Computed values

ordered AlP<sub>0.2</sub>Sb<sub>0.8</sub> (R3m)
functional: DFT-r2SCAN
reciprocal of the direction-averaged inverse hole effective mass: 0.229 m0

Pb<sub>3</sub>Hg<sub>2</sub>Se<sub>5</sub> (R3m)
functional: DFT-r2SCAN
reciprocal of the direction-averaged inverse hole effective mass: 0.573 m0

K4H4TeSSe2 (Cm)
functional: optPBE-vdW
reciprocal of the direction-averaged inverse hole effective mass: 0.919 m0

Te<sub>5</sub>Se<sub>3</sub>O<sub>16</sub> (Pm)
functional: DFT (LDA)
reciprocal of the direction-averaged inverse hole effective mass: 1.204 m0

Sr<sub>2</sub>Ca<sub>2</sub>Sb<sub>2</sub>S (I4/mmm)
functional: GLLB-SC
reciprocal of the direction-averaged inverse hole effective mass: 0.439 m0

Cu2TeF6 (R-3)
functional: rVV10
remark: doubtful: the gap is so narrow that the bands may be inverted
reciprocal of the direction-averaged inverse hole effective mass: 7.360 m0

SrCaSc<sub>2</sub>P<sub>2</sub>O<sub>2</sub> (Pm)
functional: DFT-PBEsol
reciprocal of the direction-averaged inverse hole effective mass: 0.550 m0
modulus of rigidity (Hill average): 9.47 GPa
VRH Young's modulus: 26.88 GPa
highest Γ-point phonon frequency of the simulation cell: 582.7 cm-1
ν (Hill average): 0.419
isotropic aggregate V<sub>P</sub>: 4.805 km s⁻¹

ordered Ge<sub>0.3</sub>Si<sub>0.7</sub> (R3m)
functional: rSCAN
reciprocal of the direction-averaged inverse hole effective mass: 0.186 m0